PtSiCSn in R3m by rev-vdW-DF2 -> mass density 8.960 g/cc, average distance from each atom to its closest neighbor 2.118 Å, a-axis length 3.296 Å, c 41.83 Å, average distance from the Pt site to its first coordination shell 2.440 Å